Calculated properties

Q: What does DFT-r2SCAN give for rhombohedral Hf2O(SO4)3 (space group #167)?
A: The shear modulus of elasticity is 35 GPa and the Young's modulus (Y) is 92 GPa.

Task: estimate the DFT-r2SCAN result for Mn5Si3-type Zr5Si3 (space group P63/mcm).
Answer: total magnetic moment per atom 0.00 μB/atom

Q: What does DFT-r2SCAN give for the orthorhombic Ta5W4B2(151) surface (space group #65)?
A: The surface energy is 3.51 J m-2.

Task: estimate the perturbation theory (r²SCAN) result for tetragonal Pb4MgSe5 (space group #79) (temperature: 600, bands: hse06, carriers: electrons, doping: 19).
Answer: electronic contribution to the dielectric constant as entered in AMSET 13.6

Task: estimate the DFT-r2SCAN result for trigonal Rb2TeO3 (space group #147).
Answer: r2SCAN high-frequency relative permittivity 2.69

Task: estimate the DFT-r2SCAN result for rhombohedral Sc3Mg10N2 (space group #166).
Answer: ΔHf -0.59 eV/atom

Task: estimate the DFT-r2SCAN result for trigonal K2NiF6 (space group #164).
Answer: average volume per atom 14.1 Å^3/atom

Task: estimate the strained cells' levels (r²SCAN, without spin-orbit coupling) result for rhombohedral Ba6N2Se3 (space group #167) (temperature: 600, bands: hse06, carriers: holes, doping: 19).
Answer: deformation potential constant for holes 1.5 eV

Q: What does DFT-r2SCAN give for CuAl4Sb3Te2 (space group I-4m2)?
A: The ΔHf is -0.33 eV/atom.

Q: What does DFT-HSE06 give for monoclinic TiSe2S (space group #11)?
A: The calculated smallest valence-to-conduction band separation at the same k-point is 0.71 eV and the calculated band gap with SOC is 0.52 eV.

Task: estimate the perturbation theory (r²SCAN) result for orthorhombic Cu2SiTe3 (space group #36) (temperature: 900, bands: hse06, carriers: holes, doping: 19).
Answer: electronic contribution to the dielectric constant as entered in AMSET 12.6

Task: estimate the DFT-HSE06 result for BeP2 (space group P42/ncm).
Answer: total magnetic moment per atom 0.00 μB/atom

Task: estimate the DFT-r2SCAN result for the triclinic ordered Bi2Zr0.75Ti1.25O7(011) surface (space group #1).
Answer: surface energy 0.90 J m-2

Task: estimate the Boltzmann equation in r²SCAN+rVV10 result for zinc-blende BeSe (space group F-43m) (temperature: 300).
Answer: average κ_lat (r2SCAN+vdW, 300 K) 105.3 W/(m K), lowest principal lattice thermal conductivity at 300 K from the phonon Boltzmann equation with r2SCAN force constants 105.32 W/(m K), max-to-min anisotropy ratio of the phonon thermal conductivity at 300 K from r²SCAN BTE calculations 1.00, mean relative phonon linewidth at 300 K (BTE, r2SCAN) 0.18 % and wave-like tunneling fraction of the lattice thermal conductivity at 300 K from the Boltzmann transport equation with r2SCAN 0.35 %

Q: What does DFT-r2SCAN give for the orthorhombic NaAl4W3Re4O27(010) surface (space group #26)?
A: The surface energy is 1.08 J m-2.

Task: estimate the DFT-r2SCAN result for the orthorhombic ScNbB4(011) surface (space group #71).
Answer: surface energy 2.90 J m-2